Calculated properties

- ordered Cs₀.₂₅Na₀.₇₅I in Pm-3m: HSE06 calculated band gap 4.02 eV
- Ti2InC in P63/mmc, at 5 GPa: GGA-PBE calculated band gap 0.00 eV; vs experimental value: Ti2InC (P63/mmc) at ambient pressure: band gap 0 eV (a metal, no gap)
- AlBAs₂ in P-4m2, (001) in-plane biaxial strain of +2%, no out-of-plane cell relaxation: GW (G0W0 from PBE) calculated band gap 1.24 eV
- CaF₂ (calcium fluoride) in Fm-3m, (111) in-plane biaxial strain of +2%, no out-of-plane cell relaxation: GW (G0W0 from PBE) calculated band gap 10.37 eV; vs experimental value: unstrained CaF2 (fluorite, Fm-3m): band gap 12.0 eV
- GaB₂N₂P in I-4m2, (001) in-plane biaxial strain of +3.6%, no out-of-plane cell relaxation: LDA calculated band gap 0.91 eV
- rock salt magnesium selenide: HSE06 calculated band gap 2.67 eV; vs experimental value: MgSe (zinc blende, F-43m): band gap 4.05 eV (300 K)
- rock salt barium sulfide in Fm-3m, under biaxial strain of -0.8% in the (110) plane: GW (G0W0 from PBE) calculated band gap 3.37 eV; vs experimental value: unstrained BaS (NaCl structure, Fm-3m): band gap 3.81 eV (2 K, indirect, X-Gamma)
- MgCdTe2 in Cm: HSE06@PBE calculated band gap 2.27 eV
- wurtzite cadmium sulfide in P6₃mc: HSE06@PBE calculated band gap 2.11 eV; vs experimental value: band gap 2.42 eV (hexagonal)
- YAuO₂ in P6₃/mmc, fixed ScAuO₂ cell: GGA-PBEsol calculated band gap 1.96 eV
- SnO₂ (tin dioxide) in P-3m1: PBE+D3(BJ) calculated band gap 1.78 eV; vs experimental value: SnO2 (phase not stated): band gap 3.6 eV (bulk, approximate)
- diamond (carbon): GW (G0W0 from PBE) calculated band gap 5.49 eV; vs experimental value: band gap 5.4 eV (diamond, 298 K)
- zinc-blende AlP in F-43m, +2.4% uniaxial strain along [001]: HSE06@PBE calculated band gap 2.20 eV; vs experimental value: unstrained AlP (zincblende, F-43m): band gap 2.45 eV (298 K, indirect)
- rock-salt CaO in Fm-3m, at 20 GPa: PBE0 calculated band gap 6.36 eV; vs experimental value: CaO (rocksalt, Fm-3m) at ambient pressure: band gap 6.9 eV
- RbO3Cl in R3m, on the lattice of RbO3Br: HSE06@PBE calculated band gap 6.97 eV
- hexagonal lanthanum oxysulfide: GW (G0W0 from PBE) calculated band gap 4.58 eV